## tetragonal GeO2, Y on the Ge site (YGe), charge 0, spin 1/2, about Cs symmetry, nucleus: Ge with 6 O at 1.88 to 1.91 Å, 4.28 Å from the atom with the most spin, mean of 2 alike
HSE06 results
⁷³Ge NQCC (eQV_zz/h): 16.3 MHz
nuclear quadrupole coupling asymmetry η: 0.50
net spin within the atom's Voronoi cell: 0.000 electrons
atomic d spin population ρ_d (PAW sphere): 0.001 electrons

## initially bare monoclinic HfO2(-111), after adding 10.7 HF per nm², one impact of a neutral 50 eV Ar atom, incident along the normal, on a line that passes 1.26 Å from H 0.3 Å below the top and 1.79 Å from F 0.2 Å below the top, slab at 0 K, depths below the host's highest atom, negative above it
r2SCAN molecular dynamics results
remark: the total energy wasn't well conserved; one trajectory, not a mean
E_kin of the projectile at 0.8 fs: 50.02 eV
E_kin of the projectile at 5 fs: 49.94 eV
E_kin of the projectile at 9.2 fs: 49.25 eV
E_kin of the projectile at 13.5 fs: 46.78 eV
E_kin of the projectile at 17.9 fs: 42.84 eV
E_kin of the projectile at 22.5 fs: 36.84 eV

## Si–O bond cleavage in Si(OSiH3)2(OH)-OH (SiO2 cluster model) by HO2⁻ in aqueous solution with the anion's O–O bond left intact, 3 further explicit waters, etchant at 1 mol/L, associative path
ωB97M-V/SMD//B3LYP-D4 results
remark: this method missed its lab check; in ωB97M-V/SMD it lies below a neighboring minimum, so is no barrier from that side
G_rel of the 2nd TS (H transfer, 25 °C, reference: reactants at infinite separation): 39.5 kJ/mol

## amorphous gallium zinc oxide with an atomic Ga:Zn ratio of 1:5, O atom (bonded to 1 Ga and 3 Zn; 3.47 Å from the defect) at interstitial H (charge +1; as a hydroxyl; nearest metals Zn at 2.4 Å, Zn at 2.4 Å, Zn at 2.5 Å, Zn at 2.6 Å and Zn at 2.8 Å)
HSE06 on r2SCAN geometries results
remark: such values missed their lab check; a learned potential made the glass; includes a lasting rearrangement of the glass
C_Q (e²qQ/h) of ¹⁷O: 2.98 MHz

## single Sb adatom on uncoated InAs(110)
PBEsol results
remark: not checked against measurements
adatom binding energy relative to the free atom (negative = bound): -2.122 eV

## V_O–H complex near the o-Hf0.5Zr0.5O2(100)/a-SiO2 interface, 5.9 Å into the orthorhombic Hf0.5Zr0.5O2 from interface 1
HSE06 results
remark: one site in one model; this method missed its lab check
trap level E_t(+1/-1) referenced to E_V of orthorhombic Hf0.5Zr0.5O2: 4.87 eV

## α-quartz SiO2 in P3221, Os on Si's site, charge +2, spin 1, about C2 symmetry, nucleus: O with 1 Si at 1.72 Å and 1 Os at 1.77 Å, 1.77 Å from the atom with the most spin, mean of 2 alike
HSE06 results
remark: the ground state is unsure
site-projected net spin of p character (PAW sphere): 0.139 electrons

## bare hexagonal La2O3(0001) surface, F atom (bonded to Mo; one of 3 alike) of intact adsorbed MoF6, coverage 0.83 per nm²
PBEsol ΔSCF on r2SCAN+rVV10 geometries results
remark: not checked against measurements; partly dissociated, with a bond stretched by over 18%; at best metastable, as a reacted form is lower; a bond of the surface opens; a little less sure, as it converged slowly
F 1s BE shift (reference: F attached to Mo in MoF6 vapor): -3.66 eV

## InAlP2 (P-4m2) with 1.56% of the P sites occupied by S (3.4×10²⁰ cm⁻³), ordered alloy, periodic array of neutral dopants, at the undoped r2SCAN lattice, no spin-orbit coupling
TASK on r2SCAN geometries results
remark: not checked against measurements
VBM shift upon doping, with host-core alignment: -0.024 eV
Bloch spectral weight of the VB edge: 97 %
S-projected weight of the valence-band edge: 0.3 %
CBM energy of the doped crystal relative to the pristine CBM, after alignment at the host cores: -0.048 eV
CBM spectral weight: 78 %
percentage contribution of sulfur to the conduction band minimum (CBM): 2.7 %

## O vacancy with 2 N in place of 2 O beside it near the interface of Al2O3 on As-terminated In0.5Ga0.5As(001), 1.0 Å into the amorphous Al2O3 from interface 1, the upper As-terminated (001) face of In0.5Ga0.5As against Al2O3
TASK results
remark: one site in one model; one charge is only metastable; includes a wider rearrangement of the stack; its depth differs with its charge; the same calculation in HSE06 missed its lab check
defect transition level (0/-1) above E_V of In0.5Ga0.5As: 2.32 eV

## PF3-precovered (1.8 nm⁻²), Si-terminated CoSi2(111) with adsorbed SiH3SiH2SiH2, 1.12 nm² cell
r2SCAN+rVV10//rev-vdW-DF2 results
remark: the same calculation in rev-vdW-DF2 missed its lab check on clean surfaces
E_form using SiH4 gas and H2 gas as references: -1.17 eV

## wurtzite ZnO in P63mc, N on O's site next to S on O's site, charge 0, spin 1/2, about Cs symmetry, nucleus: O with 4 Zn at 1.96 to 1.98 Å, 6.26 Å from the atom with the most spin, mean of 2 alike
HSE06 results
oxygen-17 hyperfine interaction tensor eigenvalue closest to zero: -0.98 MHz
intermediate-magnitude principal value of the ¹⁷O hyperfine tensor: -1.01 MHz
oxygen-17 hyperfine interaction tensor eigenvalue farthest from zero: -4.48 MHz
core-polarisation term of the isotropic ¹⁷O HFCC: 0.94 MHz

## bulkward diffusion of H at δ-Ni2Si(100) (Ni termination), axes b < a < c, the most weakly bound atom of an adsorbed layer of 9.6 H atoms/nm² (5 per cell), with the others left on the surface, from its most stable site on the surface to that up to 2.15 Å deep
rev-vdW-DF2 results
remark: not checked against measurements; metastable, as a structure with two adatoms bonded lies lower
overall energy barrier without zero-point correction: 1.22 eV
ΔE_ZPE (transition state minus initial state): -0.02 eV
preexponential factor A at 300 °C: 8e+12 s⁻¹

## H-terminated Si(110) (one H per surface Si atom), reaction Si-H* + AlMe3 → Si-AlMe2* + CH4 (ligand exchange on a hydrogen-ended surface), 1.25 nm² cell
HSE06-D3(BJ)//r2SCAN+rVV10 with a CCSD(T) cluster correction results
remark: not checked against measurements
adsorption energy prior to reaction (negative values indicate binding): -0.49 eV
ΔE_rxn (separated reactants → separated products): -0.68 eV
ΔE (separated reactants → adsorbed products, before desorption): -0.84 eV
gaseous product desorption energy: 0.16 eV

## amorphous mixed oxide of indium, gallium and zinc in the atomic proportions 10:1:1, In atom (bonded to 5 O; 3.43 Å from the defect) at an O vacancy (charge +2; the missing O was bonded to 2 In and 1 Zn; nearest metals Zn at 1.7 Å, In at 2.5 Å, In at 2.6 Å, In at 3.4 Å and In at 3.5 Å)
r²SCAN results
remark: not checked against measurements; a learned potential made the glass; without the cell's charged background, about 0.2 eV higher per unit of positive charge; with the core hole its sign may differ
In 1s binding energy shift in the initial-state approximation, relative to the In mean in the pristine film: 0.26 eV
In 1s BE shift (initial state only, same atom, defective minus pristine): -0.39 eV

## Cu(P(CH3)3)Cp adsorbed on Al-terminated θ-CuAl2(001) precovered with 6.0 C2H5 per nm², 1.83 nm² cell
RPBE//rev-vdW-DF2 results
remark: the same calculation in rev-vdW-DF2 missed its lab check on clean surfaces; the search may have missed a lower arrangement of the layer
formation energy (against Cu(P(CH3)3)Cp(g)): 0.30 eV

## amorphous mixed oxide of indium, gallium and zinc in the atomic proportions 5:1:6, O atom (bonded to 2 In and 2 Zn; 2.66 Å from the defect) at interstitial H (charge -1; as H on metal; nearest metals Zn at 1.6 Å, In at 2.6 Å, Zn at 2.7 Å, Ga at 3.1 Å and Zn at 3.1 Å)
LAK on r2SCAN geometries results
remark: such values missed their lab check; a learned potential made the glass; usually not the lowest form at this charge; includes a lasting rearrangement of the glass
C_Q (e²qQ/h) of ¹⁷O: 5.23 MHz

## adsorbed SiH4 on dmap-precovered (1.9 nm⁻²) Ni/Si-terminated NiSi(111), 1.54 nm² cell, dmap: 1-dimethylamino-2-propoxide
rev-vdW-DF2 results
remark: an adsorbed state may be short-lived; the layer has a lower arrangement that the search missed
adsorbate net charge from Bader charge analysis: -0.07 e
change in surface work function after adsorption: 0.54 eV
highest adsorbate normal-mode frequency (harmonic approximation): 2112 cm^-1

## amorphous indium gallium oxide with an atomic In:Ga ratio of 1:2, O atom (neighbours Ga at 1.84 Å (which has 4 O), Ga at 1.91 Å (4 O), Ga at 1.94 Å (3 O); 2.43 Å from the defect) at an O vacancy (charge 0; the missing O was bonded to 2 In and 1 Ga; nearest metals Ga at 1.4 Å, In at 2.1 Å, In at 2.5 Å, Ga at 2.9 Å and Ga at 3.3 Å), 1 eV broadening, energy scale calibrated to ZnO's measured peak
r2SCAN with half a core hole results
remark: not checked against measurements; a learned potential made the glass
cross-section at the top of the only O K-edge NEXAFS peak: 1.31 Mb

## SiH2Cl adsorbed on Si-terminated NbSi2(10-12) precovered with 3.9 N(CH3)2 per nm², 1.53 nm² cell
RPBE//rev-vdW-DF2 results
remark: the same calculation in rev-vdW-DF2 missed its lab check on clean surfaces
ΔE_form with SiH4, HCl and H2 gases as the energy reference: -0.29 eV
shift in adsorption energy vs. the clean surface (positive if weaker): 0.74 eV

## reaction of SiH2I2 with (CH3)3CNH2 to form SiH2INHC(CH3)3 and HI in the gas phase
r2SCAN-D4//ωB97X-D3(BJ) results
remark: the same calculation in ωB97M-V missed its lab check on activation energies; the saddle lies below the separated products
ΔH‡(298 K) relative to separated reactants on the singlet surface: -13.8 kJ/mol

## cubic RuSi in Pm-3m, Nb impurity, rich limits set by the pure elements or spontaneous vacancies, ignoring other compounds
PBEsol on r2SCAN geometries results
remark: not checked against measurements; this route is in doubt
activation energy for interstitial diffusion at equilibrium under Ru-rich conditions, referenced to the most stable site: 9.02 eV
activation energy for interstitial diffusion at equilibrium under Si-rich conditions, referenced to the most stable site: 9.47 eV

## a shorted capacitor of polar (Pca21) Hf0.5Zr0.5O2 (001) between Ti-ended TiN(111) electrodes, 10 cation planes thick, ordered alloy, rock-salt TiN strained to fit the film, abrupt single-domain model, polarization counted from cubic fluorite
RPBE on r2SCAN+rVV10 geometries results
remark: the same calculation in r2SCAN+rVV10 missed its lab check; includes any change in the interface's bonding
n-type SBH difference between polarization states (away from minus toward the electrode): 0.43 eV

## wurtzite AlN with B on 4.17% of the cation sites and La on 4.17% of the cation sites, stress-free, one quasi-random Al44B2La2N48 cell, uniform polarization reversal through the layered hexagonal structure
r²SCAN results
remark: not checked against measurements
barrier height for polarization switching: 306.6 meV per formula unit
energy offset of the reversed-polarization state from the starting state, without dopant migration: -10.8 meV per formula unit
spontaneous polarization P_s (half the switched charge along c): 133.8 μC/cm²

## 4H-SiC in P63mc, Al on Si's site next to F on C's site, 4H polytype, charge +1, spin 1/2, on the hexagonal site of Si and the quasi-cubic site of C, about Cs symmetry, nucleus: Si with 4 C at 1.87 to 1.89 Å, 3.08 Å from the atom with the most spin
HSE06 results
remark: this charge is never the stable one; the isotropic part lacks core polarization
weakest principal silicon-29 hyperfine coupling: -24.6 MHz
middle principal silicon-29 HFC value by magnitude: -25.2 MHz
largest-magnitude principal value of the ²⁹Si hyperfine tensor: -27.0 MHz

## amorphous InGaZnO4 surface carrying 6.9 × 10¹⁴ OH/cm², band of the O-H stretch of OH bonded to two Zn (one mode per cell) at the reacting site before the step O-H* + Si(OEt)4 → O-Si(OEt)3* + EtOH, 1.2 nm² cell
r2SCAN+rVV10 results
remark: such values missed their lab check in r2SCAN+rVV10; one small patch, and a learned potential made the glass
harmonic wavenumber: 3807 cm^-1
Morse-estimated fundamental ν_01: 3618 cm^-1
harmonic band position after H → D exchange: 2772 cm^-1

## amorphous In-Ga-Zn oxide (In:Ga:Zn = 4:1:1), Zn atom (bonded to 5 O; to 6 O without the defect; 3.91 Å from the defect) at an O vacancy (charge +2; the missing O was bonded to 4 In; nearest metals In at 2.0 Å, In at 2.3 Å, In at 2.5 Å, In at 2.6 Å and In at 3.1 Å)
LAK on r2SCAN geometries results
remark: such values missed their lab check; a learned potential made the glass; includes a lasting rearrangement of the glass
⁶⁷Zn quadrupole coupling constant (C_Q): 9.4 MHz

## Mo(PF3)6* → Mo(PF3)5* + PF3* on Mo(110) precovered with 4.6 N atoms/nm², 1.75 nm² cell
harmonic transition-state theory on rev-vdW-DF2 results
remark: this method missed its lab check on clean surfaces' barriers; the layer rearranges into a higher form than its reference, and a lower one may exist; an adsorbed state may be short-lived; the search may have missed a lower arrangement of the layer; only an estimate, as no saddle converged
log10 of the reverse rate constant in s⁻¹ at 300 °C, per site at unit coverages: -23.0

## gas-phase reaction Mo(cyclo[CH2CHCHCHCHCHCH])(CO)2 + Si(NH2)(OSiH3)3 → MoH(NHSi(OSiH3)3)(cyclo[CH2CHCHCHCHCHCH])(CO)2, second reactant: a molecular model of an amino group on oxide; surface modeled: silicon oxynitride
ωB97X-D3(BJ) results
q_Hirshfeld(Mo) in the first reactant: 0.37 e
bond distance d(H–N) (reactant 2, reacting bond): 1.01 angstrom
MBO(H–N) for the reacting bond in the second reactant: 0.93

## amorphous mixed oxide of indium, gallium and zinc in the atomic proportions 1:2:1, O atom (bonded to 2 Ga and 1 Zn; 3.30 Å from the defect) at an O vacancy (charge +2; the missing O was bonded to 1 In, 1 Ga and 1 Zn; nearest metals Zn at 2.4 Å, Ga at 2.8 Å, In at 2.9 Å, Ga at 3.1 Å and Ga at 3.2 Å)
r²SCAN results
remark: not checked against measurements; a learned potential made the glass; without the cell's charged background, about 0.2 eV higher per unit of positive charge; with the core hole its sign may differ
O 1s binding energy shift in the initial-state approximation, relative to the O mean in the pristine film: 0.61 eV
O 1s BE shift (initial state only, same atom, defective minus pristine): 0.47 eV

## amorphous mixed oxide of indium, gallium and zinc in the atomic proportions 2:3:1, O atom (bonded to 2 In and 1 Ga; 3.97 Å from the defect) at an O vacancy (charge 0; the missing O was bonded to 2 In and 2 Ga; nearest metals In at 1.9 Å, Ga at 1.9 Å, Ga at 2.4 Å, In at 2.4 Å and In at 3.6 Å)
LAK on r2SCAN geometries results
remark: such values missed their lab check; a learned potential made the glass
C_Q (e²qQ/h) of ¹⁷O: 3.57 MHz

## wurtzite AlN, defect pair of H at an interstitial site and Ga on the Al site (H_i–Ga_Al), charge 0, spin 1/2, about Cs symmetry, nucleus: N with 4 Al at 1.88 to 1.90 Å, 2.32 Å from the atom with the most spin
r2SCAN on HSE06 geometries results
remark: this charge is never the stable one; in a test radical the isotropic part was over 25% off the all-electron value
¹⁴N isotropic hyperfine coupling constant: 10.0 MHz
¹⁴N dipolar HFCC A_dip (A∥ = A_iso + 2A_dip): 3.28 MHz